Calculated properties

compound; system; method; result
H-covered Ge(110) with one adatom bound to each topmost Ge; etch step (*Ge)(*GeH)2Ge• + FNO(g) → (*Ge)(*GeH)2GeF + NO(g) (the dangling bond taking F from FNO), 1.36 nm² cell; r2SCAN+rVV10; change in supercell dipole along the outward surface normal, from the pre-reaction surface to the post-reaction surface free of gaseous products -0.14 e Å
α-cristobalite SiO₂(101) with a single-silanol surface concentration of 4.9 × 10¹⁴ cm⁻²; reaction O-H* + GeCl4 + NMe3 → O-GeCl3* + NMe3·HCl (first ligand exchange), 1.63 nm² cell; r2SCAN+rVV10; Δμ_⊥ per cell after the step vs. the surface before it (positive outward, any gas product removed) 0.15 e Å